DFT results

Calculations on triclinic Nb₃Mo₂WRu₃Ni₃ (P1̄, no. 2) with r²SCAN yield a density of states within about 0.4 eV of the Fermi level of 0.740 states/eV per atom, a highest zone-centre vibration of the computed cell of 258.7 cm⁻¹ and an energy of mixing from NbMoRuNi and NbWRuNi in the Pmmm structure of -1.118 meV/atom.

With HISS, we obtain for monoclinic MgCuInTe₃ (Cm, no. 8) a calculated band gap of 1.8 eV.

Calculations on Hg3SSe2 (I-4m2) with GGA-PBEsol yield an energy of formation of -0.2 eV/atom.

Calculations on orthorhombic Ga₂B₃As₃Sb₂ (Imm2, no. 44) with r2SCAN+D4 yield a volume of 19 Å³/atom.

Calculations on monoclinic SnGeSi (C2/m, no. 12) ((100) plane strained biaxially by -2.4%, remaining dimensions unchanged) with HSE yield a lowest optical phonon at the zone centre (negative if imaginary) of 57.14 cm⁻¹.

Calculations on tetragonal ordered In₀.₈Ga₀.₂P₀.₈As₀.₂ (I4̄m2, no. 119) (under an applied pressure of 2 GPa) with HSE yield a change in volume of -2.665 %.

With MACE-MPA-0 (machine-learned potential), we obtain for tetragonal CsLiTe (P4/nmm, no. 129) an energy of formation of -1.1 eV/atom.

With LDA, we obtain for trigonal BaSr₂As₂ (P3̄m1, no. 164) an energy of formation of -1.1 eV/atom.